DFT results

compound & symmetry & case & method & V/N [Å^3/atom] \\
\hline
rhombohedral Ni$_{3}$In$_{2}$Sn$_{3}$ & No. 166 & - & HISS & 18.8 \\
hexagonal Ti$_{4}$C$_{2}$AsSe & No. 187 & - & DFT (LDA) & 12.8 \\
NiAs-type BaO & - & biaxially strained by -1.6% in the (11$\bar{2}$0) plane & WC & 19.9 \\
hexagonal HgMgTe$_{2}$ & No. 186 & - & DFT-PBEsol & 34.0 \\